monoclinic gallium oxide, C–C defect pair (C_{O}–C_{O}), charge +2, at a 3-fold site of O, C1 symmetry, local vibrational mode: the only one, mainly a stretch of C-C / r2SCAN (remark: its lab check passed, but had no case like this) / Δω_harm (¹²C→¹³C at both defect C atoms) -75.6 cm⁻¹
α-quartz silica, C–S defect pair (C_{Si}–S_{O}), charge 0, C1 symmetry, local vibrational mode: the 2nd highest of 3, in a phonon gap / r2SCAN (remark: its lab check passed, but had no case like this; may lie within the host's longitudinal optical band) / harmonic isotope shift ν(¹³C) − ν(¹²C) for substitution of the defect C atom -10.7 cm⁻¹
Si2N2O (Cmc21), vacancy of O next to interstitial H, charge -1, C1 symmetry, local vibrational mode: the 2nd highest of 2, in a phonon gap / r2SCAN (remark: its lab check passed, but had no case like this) / harmonic wavenumber shift on replacing a nearby ¹⁴N with ¹⁵N -8.9 cm⁻¹
4H-silicon carbide, vanadium incorporated on the Si sublattice neighboring interstitial H, 4H polytype, charge +1, C1 but nearly Cs symmetry, local vibrational mode: the highest of 2, mainly a stretch of C-H / r2SCAN (remark: rough, as the stretch pulls hard on its neighbours) / Δω_harm (H→D at the defect) -830.9 cm⁻¹ / H/D wavenumber ratio in the harmonic approximation on deuteration of the defect 1.372 / isotopic shift Δω in the harmonic approximation (¹³C relative to ¹²C at a site 1.09 Å from the H of the defect) -7.1 cm⁻¹
baddeleyite-type hafnium oxide, Nb–N defect pair (Nb_{Hf}–N_{i}), charge +2, C1 symmetry, local vibrational mode: the only one / r2SCAN (remark: its lab check passed, but had no case like this) / isotopic shift in harmonic frequency on replacing the defect's ¹⁴N with ¹⁵N -15.4 cm⁻¹ / harmonic isotopic shift on replacing ¹⁶O with ¹⁸O at a site 1.44 Å from the defect's N -15.3 cm⁻¹
zinc-blende GaAs (F-43m), C on As's site next to interstitial H, charge 0, C3v symmetry, local vibrational mode: the 4th highest of 4 / r2SCAN / Δω_harm (H→D at the defect) -14.2 cm⁻¹ / H/D wavenumber ratio in the harmonic approximation on deuteration of the defect 1.033 / harmonic isotope shift ν(¹³C) − ν(¹²C) for substitution of the defect C atom -14.8 cm⁻¹
GaP (gallium phosphide), Cd–H defect pair (Cd_{Ga}–H_{i}), charge 0, C3v symmetry, local vibrational mode: the highest of 4, mainly a stretch of P-H / r2SCAN / Δω_harm (H→D at the defect) -720.2 cm⁻¹ / H/D wavenumber ratio in the harmonic approximation on deuteration of the defect 1.397
Si (silicon), C–H defect pair (C_{Si}–H_{i}), charge -1, C3v symmetry, local vibrational mode: the 3rd highest of 4, 2-fold degenerate / r2SCAN / Δω_harm (H→D at the defect) -34.8 cm⁻¹ / H/D wavenumber ratio in the harmonic approximation on deuteration of the defect 1.056 / harmonic isotope shift ν(¹³C) − ν(¹²C) for substitution of the defect C atom -18.3 cm⁻¹